Simulation summary

formula, symmetry, system, functional, result, measured
ZrCoGa, P-62m, -, r2SCAN+rVV10, theoretical density 7.94 g/cm3; E_hull (compound itself excluded from the hull) 4 meV/atom; cohesive energy 5.21 eV/atom; total density of states (TDOS) at E_F 0.59 per eV per atom, -
InGa4Sb5, R3m, -, r2SCAN+rVV10, theoretical density 5.61 g/cm3; E_hull (compound itself excluded from the hull) 15 meV/atom; cohesive energy 3.07 eV/atom, -
Au5Ag3, Cmmm, -, r2SCAN+rVV10, theoretical density 15.90 g/cm3; E_hull (compound itself excluded from the hull) 3 meV/atom; cohesive energy 3.64 eV/atom; total density of states (TDOS) at E_F 0.25 per eV per atom, -
Ni(VO)2(PO4)2·4H2O, I4/m, -, r2SCAN+U, theoretical density 2.91 g/cm3; E_hull (compound itself excluded from the hull) -6 meV/atom, -
ordered Sn0.9375Si0.0625H4, P1, -, rev-vdW-DF2, theoretical density 2.42 g/cm3; E_hull (compound itself excluded from the hull) 261 meV/atom, -
CuPtTmSi2, I-4m2, -, r2SCAN, theoretical density 10.04 g/cm3; E_hull (compound itself excluded from the hull) 3 meV/atom; total density of states (TDOS) at E_F 0.30 per eV per atom, -
CdHoCsTe3, Cmcm, -, r2SCAN+rVV10, theoretical density 5.97 g/cm3; E_hull (compound itself excluded from the hull) -19 meV/atom, "density = 5.977 g/cm³ (orthorhombic, X-ray density)"
MnCrB3, Cmcm, NM calculation, r2SCAN, theoretical density 6.12 g/cm3; cohesive energy 5.32 eV/atom; total density of states (TDOS) at E_F 0.599 per eV per atom, -